Calculated properties

Al3Sc (Pm-3m), isolated 1.02 nm thick (100) slab, 5 atomic layers, Al-terminated on both sides, ordered H adlayer of 6 atoms/nm² on the top surface, T = 300 K, transport along [010], projected onto atomic spheres by DFT (r2SCAN) → proportion of the total ballistic conductance G_bal in the hydrogen adlayer 1.5 %, ballistic conductance projected onto layer 1 from the top (Al), normalised to the total 17.5 %, ballistic conductance projected onto layer 2 from the top (Al + Sc), normalized to the total 32.4 %, ballistic conductance projected onto layer 3 from the top (Al), normalised to the total 8.0 %, ballistic conductance projected onto layer 4 from the top (Al + Sc), normalized to the total 27.0 %, ballistic conductance projected onto layer 5 from the top (Al), normalised to the total 13.5 %
TiO2 in the rutile structure with Mg on 1 of the Ti sites and 1 O site left vacant in 8 formula units, most stable candidate in the search, 0% biaxially strained (001) layer with Cm symmetry, rutile prototype axes with b ≥ a by DFT (PBEsol) (remark: not checked against measurements) → a 4.610 angstrom, b 4.610 angstrom, unit cell parameter c 2.974 angstrom, volume per f.u. 31.59 Å^3, largest deviation of α, β or γ from 90° 1.6 °
Y4C5 (Pbam), r2SCAN-relaxed structure, c < a < b by DFT (r2SCAN) → resistivity–mean free path product for transport along a, constant-λ approximation 26.1 ×10⁻¹⁶ Ω m², ρ₀λ product along b (constant mean free path approximation) 23.8 ×10⁻¹⁶ Ω m², ρ₀λ product along c (constant mean free path approximation) 16.3 ×10⁻¹⁶ Ω m², product of bulk resistivity and electron mean free path ρ_0λ (constant λ, conductivity averaged over directions) 21.2 ×10⁻¹⁶ Ω m²
B-doped wurtzite Al0.75Sc0.25N with B on 8.33% of cation sites, zero pressure, one Al32Sc12B4N48 SQS by r2SCAN+rVV10 → effective CN of N 3.2, average bond length l_av of N 1.833 angstrom
amorphous In-Ga-Zn-O (In:Ga:Zn = 4:2:3), In atom (neighbours O at 2.06, 2.07, 2.23 and 2.26 Å; nearest metal In at 2.89 Å; 2.14 Å from the defect) with the most spin in its sphere at an O vacancy (charge +1; the missing O was bonded to 3 In; nearest metals In at 2.1 Å, In at 2.1 Å, In at 2.5 Å, Zn at 2.9 Å and In at 3.3 Å) by LAK on r2SCAN geometries (remark: not checked against measurements; a learned potential made the glass; it may ionize in a larger cell; the isotropic part lacks core polarization; this form is never the stable one in HSE06) → ¹¹⁵In isotropic hyperfine coupling constant 1852 MHz, principal value of A(¹¹⁵In) with the smallest magnitude 1808 MHz, intermediate-magnitude principal value of the ¹¹⁵In hyperfine tensor 1814 MHz, largest-magnitude eigenvalue of the In-115 hyperfine matrix 1933 MHz
wurtzite GaN with Sc on 8.33% of the cation sites, stress-free, one quasi-random Ga44Sc4N48 cell, single domain by DFT (PBEsol) (remark: the same calculation in r2SCAN+rVV10 missed its lab check) → piezoelectric strain coefficient d33 4.0 pm/V, piezoelectric strain coefficient d31 -1.9 pm/V, piezoelectric strain coefficient d15 -3.4 pm/V, d33,f of a substrate-clamped film along the c axis 2.83 pm/V
an extra Mo atom in amorphous NbN, relaxed from the largest voids, mean over sites by PBEsol on r2SCAN geometries (remark: the same calculation in r2SCAN missed its lab check; a learned potential made the glass; the glass settled further at some sites; other atoms move most in some hops; single hops understate the barrier to diffusion) → lowest single-hop migration barrier 1.84 eV, solution energy at the saddle point of the lowest-barrier hop, relative to bulk Mo 2.30 eV
HBr/m-HfO2(-111), hydroxylated (terminal OH: 2.3 nm⁻², bridging OH: 2.3 nm⁻², H2O: 2.3 nm⁻²), 0.76 intact molecules per nm² by rev-vdW-DF2//r2SCAN+rVV10 (remark: not checked against measurements; at best metastable, as a reacted form is lower in r2SCAN+rVV10) → adsorbate binding energy E_b (more negative = stronger binding) -0.34 eV
isolated system of one neutral lithium atom and one neutral tantalum atom, ΔE = E_pair − ΣE_atom, lowest electronic state identified by scalar-relativistic r2SCAN (remark: not checked against measurements; lacks spin-orbit coupling, which matters here) → interaction energy at a separation of 1.3 Å 8.292 eV, interaction energy at a separation of 1.4 Å 5.725 eV, interaction energy at a separation of 1.5 Å 4.104 eV, interaction energy at a separation of 1.6 Å 2.923 eV, interaction energy at a separation of 1.8 Å 0.944 eV, interaction energy at a separation of 2 Å -0.178 eV
S segregated at the Σ9 (114)[1-10] symmetric tilt grain boundary in fcc Cu, one solute per 1.08 nm² of boundary area by DFT (PBEsol) (remark: only its sign in r2SCAN was checked against measurements) → Δ(2γ_int) per solute atom in the Rice-Wang model, solute in the as-cleaved position (negative = embrittling) -1.17 eV
the reaction MoO(NH2)Cl2* → MoO(NH)Cl2* + H* on Mo/N-terminated β-Mo2N(001) by rev-vdW-DF2 (remark: this method missed its lab check) → barrier height from the adsorbed reactant to the transition state 1.38 eV
a free-standing (001) film of 6 cation layers cut from β (C2/m) Ga2O3, indexed on a 12.2 × 3.0 × 5.8 Å cell, 2×1 cell, with 1 × (O replaced by 2 F) on each face per 37 Å² cell by r2SCAN+rVV10 (remark: not checked against measurements) → avg. bond length of surface O (CN = 4) 2.03 angstrom, mean QTAIM charge of surface O with 4 nearest-neighbour cations -1.30 e
argutite (GeO2), substitutional Al on the Ge site by r2SCAN with HSE06 band edges + a polaron self-interaction correction (remark: this method missed its lab check on levels) → zero-phonon line for electron capture in charge state 0 3.07 eV, reorganization energy for electron capture by the q = 0 defect 1.03 eV, average phonon energy for electron capture in charge state 0 67 meV, HR factor S, lower limit (e⁻ capture, charge state 0) 15.3, classical NMP barrier (e⁻ capture, initial charge state 0) 1.01 eV, emission linewidth at 300 K for electron capture by the 0 charge state 0.67 eV
bare Mo(110) following fluorine adsorption, 10.7 × 10¹⁴ cm⁻² F added, removal of one surface atom as MoF4(g), 0.84 nm^2 surface supercell by rev-vdW-DF2//r2SCAN+rVV10 (remark: not checked against measurements; an upper bound) → energy of removal at the most favourable site found, using surface ligands where any are needed 6.17 eV
Cl on O's site in amorphous In-Ga-Zn oxide (In:Ga:Zn = 1:1:4), at an O site originally bonded to Zn at 1.97 Å, Zn at 1.97 Å, In at 2.08 Å, In at 2.48 Å, Fermi level at the conduction band minimum, against ½Cl2 and ½O2 by HISS (remark: a learned potential made the glass; not checked against measurements; one site in one model; includes a lasting rearrangement of the glass) → energy of formation for charge state +1 1.48 eV, energy of formation for charge state -1 2.76 eV
an O vacancy holding two H in amorphous In-Ga-Zn oxide (In:Ga:Zn = 2:1:3), Fermi level at the conduction band minimum, against ½O2 and ½H2 by HSE06 (relaxed in HSE06) (remark: a learned potential made the glass; not checked against measurements) → site-to-site variation (standard deviation) of ΔH_f for the defect with charge +2 0.54 eV, site-to-site variation (standard deviation) of ΔH_f for the defect with charge 0 0.49 eV
a-InGaZnO4 obtained at a quenching rate of 270 K ps⁻¹, Zn atom (bonded to 4 O at 1.89 to 2.12 Å), pristine, quenched model 4 by DFT (r2SCAN) (remark: such values missed their lab check; a learned potential made the glass) → ⁶⁷Zn NMR quadrupolar coupling parameter C_Q 27.0 MHz, η_Q 0.81
thermal ALD of RhSi on Si-terminated MnP-type RhSi(011) (axes b < a < c) from Rh(acac)3, then SiHCl3, then H2, doses: 10 Pa for 2 s then 100 Pa for 10 s then 100 Pa for 10 s, with 5 s purges, acac: acetylacetonate by a mean-field microkinetic model on rev-vdW-DF2 (worse than guessing on published processes) (remark: this model missed its lab check; growth from the precursor alone may be false; the model has no sink for the precursor's carbon, so any that stays limits growth; some by-products' volatility is assumed; no growth of RhSi, with solid C favoured; that may be false, as this functional puts deposition too far uphill) → net Rh atom uptake per ALD cycle at 100 °C 0.00 atoms/nm², net Si atom uptake per ALD cycle at 100 °C 0.00 atoms/nm²
dissociation of adsorbed Al(C2H5)3 into adsorbed Al(C2H5)2 and C2H5 on Al-terminated RuAl(100) with 15.8 preadsorbed O atoms per nm², cell cross-section 1.07 nm^2 by optB88-vdW//rev-vdW-DF2 (remark: the same calculation in rev-vdW-DF2 missed its lab check on clean surfaces' barriers; the surface itself rearranges; an adsorbed state may be short-lived; it may split as it lands; may include a further rebuilding of the surface) → barrier height from the adsorbed reactant to the transition state 0.09 eV
In-Zn-O in the amorphous phase (In:Zn at. ratio 2:1), Zn atom (neighbours O at 1.91, 1.91 and 1.93 Å; H at 1.66 Å; nearest metal In at 2.87 Å; 1.66 Å from the defect) at interstitial H (charge -1; as H on metal; nearest metals Zn at 1.7 Å, In at 2.0 Å, Zn at 2.7 Å, In at 2.8 Å and In at 3.2 Å) by LAK ΔSCF on r2SCAN geometries (remark: not checked against measurements; a learned potential made the glass; usually not the lowest form at this charge; without the cell's charged background, about 0.2 eV higher per unit of positive charge) → Zn 2p core-level binding energy shift relative to the Zn average in the defect-free film -0.35 eV
fluorinated rutile SnO2(110), with 4.7 terminal F and 4.7 bridging F per nm², after adsorbing 6.2 HF per nm², 1.29 nm² cell by r2SCAN+rVV10 (remark: a rebuilt layer, which a real surface needn't reach; sensitive to the slab's thickness) → avg. Bader partial charge, added F on 1 Sn -0.73 e, average F–Sn distance for added F with 1 bonded Sn neighbours 1.937 angstrom
hydroxylated wurtzite ZnO(0001), with 5.6 bridging OH per nm², reaction O-H* + InMe3 → O-InMe2* + CH4 (first ligand exchange), 1.08 nm² cell by HSE06-D3(BJ)//r2SCAN+rVV10 (remark: not checked against measurements; the polar slab has an unscreened field) → E_ads before reaction (negative = bound) -1.46 eV, net reaction energy including product desorption, from separated reactants to separated products -1.97 eV, overall reaction energy at the best site found, separated reactants to separated products -2.05 eV, ΔE_rxn from the separated reactants to the adsorbed products, prior to desorption -2.24 eV, desorption energy of the gaseous product 0.27 eV
AlN (wurtzite), Ca content 8.33% and Ge content 8.33% of cation sites, zero pressure, one Al40Ca4Ge4N48 SQS by DFT (PBEsol) (remark: the same calculation in r2SCAN+rVV10 missed its lab check) → thickness-mode electromechanical coupling coefficient kt² 7.3 %
monoclinic (P21/c) ZrO2 with Be on 3.12% of the cation sites and compensating vacancies on 1.56% of the O sites, clamped to the polar phase's (111) plane at 0% biaxial strain, in its own lowest orientation, one quasi-random Zr31BeO63 cell by r2SCAN+rVV10 (remark: the monoclinic phase is strongly distorted) → effective CN of Be 3.0, average bond length l_av of Be 1.577 angstrom, effective CN of Zr 6.2, average bond length l_av of Zr 2.132 angstrom, effective CN of O 3.1, average bond length l_av of O 2.107 angstrom